Simulation summary

With r2SCAN+rVV10, we obtain for rucklidgeite (PbBi2Te4) a barrier height for layer gliding of 2.88 meV/Å².

With r2SCAN meta-GGA, we obtain for KSiHSe [C2/m, #12] a mean atomic volume of 23 Å3/atom.

Calculations on Si: silicon with 2 Al and 1 P added, and 4 Si removed, in charge state −2, structure 75e9a7 with our DFT code (PBEsol) yield a ΔE vs. initial structure of 0.16 eV.

With GGA-PBEsol, we obtain for 1-micron-thick AlInP2 with 1E15/cm³ doping a formation energy relative to the binaries of 10.8 meV/atom.

Calculations on the (001) surface of RbNaO [P4/nmm] with r2SCAN+rVV10 yield an ionisation potential (IP) with the slab's exchange-correlation functional of 1.70 eV and an electron affinity (EA) from the exchange-correlation functional used for the slab of -1.29 eV.

With HSE (33% exact exchange) defect energies with mass action, we obtain for CuGaSe2:Mg (N_Mg = 10^19 cm⁻³, T_growth = 950 °C, anion share = 1, Cu share = 0.27) (remark: a lower limit) a log₁₀ of the solubility C_sol in cm⁻³ of 21.50.

With r2SCAN+rVV10, we obtain for TlPb2BiO4 [Cmm2, #35] a net magnetization of 0.0 μB/atom.

Calculations on a (01-12)-oriented surface of CdI2-type MgI2 with r2SCAN+rVV10 yield a surface energy γ of 0.2 J/m².

With r2SCAN meta-GGA, we obtain for CsAsO2 [Pbcm] a net magnetization of 0.0 μB/atom.

With GGA-PBE, we obtain for a (0001)-oriented surface of hcp Ru [P6_3/mmc, #194] a surface energy γ of 2.6 J/m².

With r2SCAN+D4, we obtain for B2S2O9 [C2, #5] a layer exfoliation energy of 12.5 meV/Å² and an exfoliation energy excluding the vdW contribution of 2.3 meV/Å².

With r2SCAN meta-GGA, we obtain for Na2AlH5 [C2/c, #15] a theoretical lowest direct bandgap of 3.92 eV.

Calculations on BaAc2ZnO5 [I4/mcm] with r2SCAN meta-GGA yield a net magnetization of 0.0 μB/atom.

With r2SCAN meta-GGA, we obtain for LiPbF3 [Amm2] a crystal density of 7.36 g/cc, an energy above the convex hull of competing phases of 12 meV/atom and a cohesion energy of 4.20 eV per atom.

Calculations on Fe5AlSi4 [P2_12_12_1, #19] with r2SCAN meta-GGA yield a heat of formation of -0.3 eV per atom.

Calculations on a (111)-oriented surface of LaIn3 [Pm-3m, #221] with r2SCAN+rVV10 yield a surface energy γ of 0.9 J/m².

Calculations on Mg3PdGe4O12 [P1, #1] with r2SCAN meta-GGA yield a shear modulus of elasticity of 87 GPa and a Young's modulus E of 224 GPa.

With r2SCAN meta-GGA, we obtain for the (131) surface of Li2PtO3 [C2/m] an E_vac − E_VBM of 5.0 eV.

Calculations on Cu with 0.11% In, 200 nm grains and Σ5(310) boundaries with VASP (PBEsol) with Borisov's relation yield an activation energy for self-diffusion in the solute-decorated grain boundary of 1.07 eV, a solute content of the grain interiors of 0.054 at%, an energy of the segregated relative to the unsegregated state of -0.925 eV and a log₁₀ of the time to failure in hours of 2.96.

With r2SCAN+rVV10, we obtain for CsCd [R-3m, #166] a crystal density of 3.63 g/cc, a cohesion energy of 1.08 eV per atom and a total DOS at the Fermi energy of 0.728 per eV per atom.

Experimentally, CrSBr (Pmmn) has a density of 4.148 g/cm³ (single crystal, 100 K, X-ray density, single-crystal X-ray diffraction). Calculations on CrSBr [Pmmn, #59] with r2SCAN+rVV10 yield a crystal density of 4.09 g/cc, an energy above the convex hull of competing phases of -3 meV/atom and a cohesion energy of 3.84 eV per atom.

Calculations on monoclinic Cu2GeS3 with HSE06+D3 yield a net magnetization of 0.0 μB/atom.

Calculations on Ce2ThO6 [P-3m1, #164] with r2SCAN meta-GGA yield a theoretical band gap Eg of 2.2 eV.

Calculations on BaTa2O3(AsO4)2 [R32] with r2SCAN meta-GGA yield an ε∞ (r2SCAN) of 3.81.

With GGA-PBE, we obtain for AcIr3In2 [P6/mmm, #191] a heat of formation of -0.3 eV per atom.

Calculations on BaPH [P21/m] with r2SCAN+rVV10 yield a net magnetization of 0.0 μB/atom.

With GGA-PBE, we obtain for ScTaN2 [P63/mmc] a net magnetization of 0.0 μB/atom.

With our DFT code (r2SCAN), we obtain for Ge:Ga (N_Ga = 10^20.45 cm⁻³, T_growth = 900 °C) (remark: in holes, at the solubility limit) a common logarithm of the doping limit per cubic centimetre of 20.94.

With r2SCAN meta-GGA, we obtain for CaThGe3 [P-4m2] a heat of formation of -0.7 eV per atom.

Calculations on the (112) surface of Sc2ZrAl [I4/mmm] with GGA-PBE yield a surface energy γ of 1.3 J/m².

With r2SCAN meta-GGA, we obtain for Y2O2BrCl [P4mm, #99] an ε∞ (r2SCAN) of 3.76.

With GGA-PBE, we obtain for a polycrystal of Cu + 0.16% Zr with 80 nm grains separated by Σ5(310) boundaries an activation energy for self-diffusion in the solute-decorated grain boundary of 1.36 eV and an energy of the segregated relative to the unsegregated state of -1.80 eV.